Calculated properties

| crystal | space group | system | functional | remark | C_Q(¹¹B) [MHz] | local spin population from Voronoi analysis [electrons] |
|---|---|---|---|---|---|---|
| BN | F-43m | O on N's site next to a vacancy of B, charge +1, spin 3/2, about C3v symmetry, nucleus: B with 4 N at 1.56 to 1.57 Å, 3.81 Å from the atom with the most spin, mean of 3 alike | r2SCAN on HSE06 geometries | a state with opposed spins is lower; not HSE06's ground state | 0.12 | 0.007 |